First-principles data

Si(100)-(2×1), with one H on each dimer atom, then modified (added HCl: 2.5 per nm²), recoil ejection of H from the surface, kick along the outward normal to the H atom, which has 1 H-Si bond to the surface and lies 0.32 Å below the highest atom, 1.18 nm² cell at 0 K; RPBE on r2SCAN geometries (remark: the same calculation in r2SCAN missed its lab check on differences between elements' cohesive energies); ΔE for removal of neutral H to infinity (all atoms frozen): 3.55 eV